DFT results

Calculations on CaSn2F6 (P2_1/c) with r2SCAN+rVV10 yield a bulk modulus of 30 GPa.
Calculations on MgCd2Se3 (Imm2) with r2SCAN+rVV10 yield a bulk modulus of 53 GPa.
Calculations on Ni4Nb2O9 (Pbcn) with PBEsol yield a bulk modulus of 183 GPa.
Calculations on Sc3Ti4N8 (C2/m) with r²SCAN yield a bulk modulus of 231 GPa.